Calculated properties

Compound; Space group; Functional; Formation energy [eV atom⁻¹]
orthorhombic Sc2CoSn2; Ibam, #72; DFT-r2SCAN; -0.47
monoclinic Cs3LaTb2Te6; C2/m, #12; r2SCAN+rVV10; -1.70
orthorhombic Ca2IrO4; Pbca, #61; DFT-r2SCAN; -2.24
tetragonal La2Pd3AgSn4; P-4m2, #115; DFT-r2SCAN; -0.77
monoclinic Co4InO8; C2/m, #12; r2SCAN+U; -1.20
Cu3AlSe4; I-42m; DFT-r2SCAN; -0.48
cubic Li2CdPb; F-43m, #216; DFT-r2SCAN; -0.30
Cu3Au-type MnPd3; -; DFT-r2SCAN; -0.36